| Compound | Space group | System | Method | Remark | Result |
|---|---|---|---|---|---|
| ferroelectric orthorhombic hafnium(IV) oxide | - | titanium incorporated on the hafnium sublattice, minimum-energy configuration at every charge state | HSE06 | the supercell may bias an open shell's anisotropy; not checked against measurements | lowest principal value of the elastic dipole (positive if it expands the crystal) (charge -1, Fermi level at the valence band top) -3.0 eV; middle principal value of the elastic dipole (positive if it expands the crystal) (charge -1, Fermi level at the valence band top) -1.9 eV; highest principal value of the elastic dipole (positive if it expands the crystal) (charge -1, Fermi level at the valence band top) 0.4 eV |
| rutile titanium(IV) oxide | P4$_2$/mnm, tetragonal | hydrogen–hydrogen complex ($\mathrm{H_{i}}$–$\mathrm{H_{i}}$), charge +1, spin 1/2, about C1 symmetry, nucleus: Ti with 6 O at 1.99 to 2.04 Å, with the most spin | HSE06 | not checked against measurements; this charge is never the stable one | quadrupole coupling eQVzz/h of ⁴⁷Ti 32.0 MHz; field-gradient asymmetry η 0.13 |
| beta-trisilicon tetranitride | P6$_3$/m, hexagonal | carbon–phosphorus complex ($\mathrm{C_{Si}}$–$\mathrm{P_{Si}}$), charge -3, atom: P with 3 N at 1.53 to 1.72 Å and 1 C at 1.79 Å, part of the defect | PBEsol ΔSCF on r2SCAN geometries | such values missed their lab check, which had only other elements | core-level P 2p binding-energy shift (relative to P on Si's site at charge +1) -3.60 eV |
| GaN(0001)-(2×2):H with N adatoms | - | neutral Ca atom on Ga's site, 1.05 nm² surface cell | r2SCAN+rVV10 | the polar slab has an unscreened field | Bader charge of the Ca atom (in the top atomic layer (a site that bears an adatom)) 1.53 e; Bader charge of the Ca atom (in the third atomic layer) 1.49 e; Bader charge of the Ca atom (in the fifth atomic layer) 1.45 e |
| CdCl$_2$⁺ → Cl⁺ + CdCl in the gas phase | - | - | ωB97M-V//ωB97X-D3(BJ) | not checked against measurements | dissociation energy at 0 K 5.60 eV |
| asymmetric 43.1° grain boundary (3 -15 5)/(13 -9 3) (Σ37) in L12 Al3Sc | - | - | r2SCAN | - | excess volume per area 0.51 Å; shortest Al-Al distance 2.46 Å; shortest Al-Sc distance 2.70 Å; shortest Sc-Sc distance 3.17 Å |
| atomic Cl adsorbed on θ-TaN(0001), with a full layer of NH in the places of the next N | - | coverage 1.12 per nm² | r2SCAN+rVV10 | an idealized termination | net Bader charge on the adsorbate -0.76 e; work function change on adsorption 2.42 eV; magnitude of the adsorbate's Hirshfeld spin moment 0.02 μB |
| a-GaZnO (Ga:Zn = 5:1) | - | Zn atom (neighbours O at 1.89, 1.92 and 1.97 Å; nearest metal Ga at 2.91 Å; 2.0 Å from the defect) at an O vacancy holding one H (charge 0; as H on metal; the missing O was bonded to 2 Ga and 1 Zn; nearest metals Ga at 1.8 Å, Zn at 2.0 Å, Ga at 2.2 Å, Ga at 2.6 Å and Ga at 2.8 Å) | HSE06 on r2SCAN geometries | a learned potential made the glass; this form is never the stable one in HSE06 | net s spin on the atom (in its PAW sphere) 0.031 electrons; net p spin on the atom (in its PAW sphere) 0.035 electrons; net d spin on the atom (in its PAW sphere) 0.008 electrons |